Calculated properties

r2SCAN+rVV10 run on hydroxylated α-Al2O3(0001) (15.3 bridging OH/nm²), C atom (in a molecule with no bond to the surface; bonded to 2 H, O and C; one of 3 alike) of intact adsorbed (3-aminopropyl)triethoxysilane, adsorbed at an areal density of 0.73/nm² finished: shortest bond length C-H = 1.09 Å, longest bond length C-H = 1.10 Å, bond length C-O = 1.43 Å, bond length C-C = 1.51 Å, height above the adsorbate-free surface's top heavy atom = 3.1 Å
r2SCAN+rVV10 run on Si(100)-(2×1) with one OH and one H coadsorbed on each dimer in a non-alternating arrangement along the row, C atom (in a molecule with no bond to the surface; bonded to 2 H, N and C; one of 3 alike) of intact adsorbed NEt3, adsorbed at an areal density of 0.85/nm² (remark: the surface is metastable, as it has a lower form) finished: shortest bond length C-H = 1.09 Å, longest bond length C-H = 1.10 Å, bond length C-N = 1.48 Å, bond length C-C = 1.52 Å, height above the adsorbate-free surface's top heavy atom = 2.5 Å
r2SCAN+rVV10 run on amorphous HfO2 with 6.7 OH groups/nm², C atom (in C2H5Zn; bonded to 2 H, C and Zn) of the adsorbed product of the step O-H* + ZnEt2 → O-ZnEt* + C2H6, adsorbed at an areal density of 0.84/nm² (remark: one small patch, and a learned potential made the glass; the product may have lower forms) finished: shortest bond length C-H = 1.09 Å, longest bond length C-H = 1.10 Å, bond length C-C = 1.53 Å, bond length C-Zn = 1.94 Å, height above the adsorbate-free surface's top heavy atom = 0.0 Å